Calculated properties

carbon disulfide (Cmce); r2SCAN+rVV10; volume: 25.2 Å³ per atom